DFT results

Q: What does PBEsol give for the (11-20) surface of In2PSb (space group R3m) (6.6 Å film)?
A: The IP is 4.87 eV.

Q: What does LDA give for the (100) surface of AgLiS (space group Cmcm) (4.5 Å film)?
A: The IP is 5.72 eV.

Task: estimate the PW91 result for a (001) slab of monoclinic ordered Ge0.5Si0.5O2 (space group P21, no. 4) (d_slab = 21.1 Å).
Answer: IP 8.00 eV

Task: estimate the PBEsol result for the (11-20) surface of InScO3 (space group R3c) (10.9 Å film).
Answer: IP 6.63 eV

Q: What does PBEsol give for a (10-10) slab of rhombohedral ordered Si0.5Ge0.5 (space group R-3m, no. 166) (5.7 Å film with H-terminated surfaces)?
A: The IP is 4.89 eV.

Task: estimate the r²SCAN+D3(BJ) result for a sheet of ScCl3 (space group R-3) (2 layers).
Answer: IP 8.53 eV

Task: estimate the HSE06 result for a two-dimensional structure of GeAsSe.
Answer: IP 6.25 eV

Task: estimate the r²SCAN+rVV10 result for a two-dimensional structure of trigonal manganese(III) chloride (space group P3212, no. 153) (number of layers: 1) (remark: not the ground state).
Answer: IP 7.11 eV

Task: estimate the LDA result for a (001) slab of rutile germanium dioxide (space group P42/mnm, no. 136) (d_slab = 5.8 Å).
Answer: IP 8.43 eV

Q: What does PBEsol give for a (11-20) slab of trigonal ordered Mg0.5Zn0.5O (space group P3m1, no. 156) (d_slab = 4.9 Å)?
A: The IP is 5.74 eV.

Task: estimate the PBE result for the (100) surface of NaBiSSe (space group Pmn21) (4.2 Å film).
Answer: IP 4.40 eV

Q: What does PBE give for a (010) slab of monoclinic aluminum tantalate (space group C2/c, no. 15) (d_slab = 5.0 Å)?
A: The IP is 6.80 eV.

When PbTe (Fm-3m) is measured, the ionisation energy is 5 eV (photoemission threshold).
Task: estimate the HSE03 result for a (001) slab of rock-salt lead telluride (d_slab = 9.6 Å).
Answer: IP 4.66 eV

Q: What does PBE+D3(BJ) give for a (010) slab of monoclinic ordered Sb2Se0.5Te2.5 (space group Cm, no. 8) (d_slab = 4.2 Å)?
A: The IP is 4.53 eV.

Task: estimate the r2SCAN result for a (010) slab of orthorhombic calcium magnesium silicide (space group Pnma, no. 62) (d_slab = 8.8 Å).
Answer: IP 3.37 eV

Task: estimate the HSE06 result for a (001) slab of orthorhombic CuTaS3 (space group Pnma, no. 62) (d_slab = 5.8 Å).
Answer: IP 6.10 eV

Task: estimate the LDA result for the (11-20) surface of Cd2HgS2Te (space group P3m1) (8.6 Å film).
Answer: IP 5.77 eV

Q: What does PBE give for a (010) slab of monoclinic TiSiN2O (space group Cc, no. 9) (d_slab = 11.6 Å)?
A: The IP is 5.24 eV.

Task: estimate the PBEsol result for a (100) slab of tetragonal In3As2Sb (space group I-4m2, no. 119) (d_slab = 4.4 Å).
Answer: IP 4.85 eV

Task: estimate the PW91 result for a (110)-oriented film of indium phosphide (thickness t ≈ 8 Å).
Answer: IP 5.29 eV

Task: estimate the PBE result for a (101) slab of tetragonal ordered Mg2Si0.5Ge0.5 (space group P4/mmm, no. 123) (d_slab = 10.9 Å).
Answer: IP 3.32 eV

Q: What does HSE06@PBE give for a (10-10) slab of trigonal Pb6S5Se (space group P-3m1, no. 164) (d_slab = 7.3 Å)?
A: The IP is 5.49 eV.

Q: What does PBEsol give for a (010) slab of orthorhombic LiC (space group Immm, no. 71) (d_slab = 7.2 Å)?
A: The IP is 6.16 eV.

Task: estimate the PBEsol result for a (11-20) slab of rhombohedral ordered Hg0.8Zn0.2Se (space group R3m, no. 160) (d_slab = 6.4 Å).
Answer: IP 5.35 eV

When HgTe (F-43m) is measured, the ionisation energy is 5.5 eV (photoelectric threshold).
Task: estimate the PBEsol+D3(BJ) result for a (10-10) slab of cinnabar mercury telluride (space group P3121, no. 152) (d_slab = 13.7 Å).
Answer: IP 4.74 eV

Q: What does r²SCAN+rVV10 give for a sheet of HfZrSe3Te (space group Pm) (1 layer)?
A: The IP is 5.12 eV.

Task: estimate the PBEsol result for a sheet of Al4Te2SeS.
Answer: IP 5.62 eV

Task: estimate the PBE+SOC result for a (010) slab of orthorhombic GaAl2PAs2 (space group Imm2, no. 44) (d_slab = 12.0 Å).
Answer: IP 5.25 eV

Task: estimate the PBE+D3(BJ) result for a (10-10) film of MgTe (about 12 Å thick, with Se for the outermost Te).
Answer: IP 5.82 eV

Q: What does r2SCAN give for a sheet of Pt3Se2S4?
A: The IP is 6.37 eV.

Task: estimate the PBEsol+D3(BJ) result for a two-dimensional structure of gold(I) bromide.
Answer: IP 5.21 eV

Q: What does LDA give for a (11-20) slab of rhombohedral ordered Ge0.75Si0.25 (space group R3m, no. 160) (7.9 Å film with H-terminated surfaces)?
A: The IP is 4.60 eV.